compound & space group & case & functional & remark & result \\
\hline
diamond cubic Si & Fd$\bar{3}$m, cubic & Re interstitial, charge -1, spin 1, about Td symmetry, nucleus: Re with 10 Si at 2.46 to 2.71 Å, part of the defect and with the most spin & HSE06 hybrid DFT & sensitive to the k-mesh & net spin on the atom (in its Voronoi cell) 0.596 electrons; net s spin on the atom (in its PAW sphere) 0.008 electrons; net p spin on the atom (in its PAW sphere) 0.005 electrons; net d spin on the atom (in its PAW sphere) 0.570 electrons \\
beta-SiC & - & vacancy–H complex (v$_{\mathrm{Si}}$–H$_{\mathrm{i}}$), 3C polytype, charge -1, spin 1, about C3v symmetry, nucleus: Si with 4 C at 1.88 to 1.89 Å, 4.65 Å from the atom with the most spin, mean of 6 alike & DD-PBE0 on HSE06 geometries & - & net spin on the atom (in its Voronoi cell) 0.004 electrons \\